Simulation summary

Within rev-vdW-DF2, a (010)-oriented ordered Sn0.5Si0.5O2 surface (Cmmm, No. 65) (16.1 Å thick film) (remark: doubtful: it includes the strain energy of another functional's geometry) is found to have a surface energy σ of 1.46 J/m^2.
Within SevenNet-0 (machine-learned potential), a (100)-oriented Tl2CdSnTe4 surface (I-42m, No. 121) (13.0 Å thick film) is found to have a surface energy σ of 0.06 J/m^2.
Within rigid-ion Morse (force field), a (100)-oriented ordered Ge0.5Si0.5O2 surface (Cmmm, No. 65) (12.3 Å thick film) is found to have a surface energy σ of 1.97 J/m^2.
Within PBEsol, a (11-20)-oriented Al2NP surface (R-3m, No. 166) (6.3 Å thick film) is found to have a surface energy σ of 0.54 J/m^2.
Within PET-OMat-S (machine-learned potential), a (010)-oriented Hf4CN surface (Cmmm, No. 65) (3.8 Å thick film) is found to have a surface energy σ of 1.91 J/m^2.
Within PBE, a (001)-oriented B1 LiH surface (16.1 Å thick film) is found to have a surface energy σ of 0.32 J/m^2.
Within rev-vdW-DF2, a (001)-oriented beta-MnB surface (8.1 Å thick film) (remark: doubtful: it includes the strain energy of another functional's geometry) is found to have a surface energy σ of 3.60 J/m^2.
Within LDA, the (100) surface of Au3Bi (Pmmn) (11.6 Å film) (remark: doubtful: it includes the strain energy of another functional's geometry) is found to have a surface energy σ of 1.02 J/m^2.